Li2UO4 (space group Pnma); r2SCAN with spin–orbit coupling; equilibrium electron-hole pair density of the undoped crystal at 900 K: 1.9e+16 per cm³